DFT results

Ba2InTaO6 [Fm-3m], Sc substituting for Ba, 1 in 8
functional: hybrid DFT (HSE06)
remark: doubtful
ΔE$_{sub}$: 2.33 eV

Ga3Al3P4As2 [P-4m2], Sn substituting for Ga (next to 4 As), 1 in 12
functional: PET-OMat-S+D3(BJ) (machine-learned potential)
ΔE$_{sub}$: 0.85 eV